crystal	symmetry	functional	magnetization M [μ_B/atom]
monoclinic lead plutonium oxide Pb2PuO5	C2/m	r2SCAN+U	0.00
triclinic potassium lanthanum vanadium sulfide KLaVS4	P-1	r2SCAN+rVV10	0.14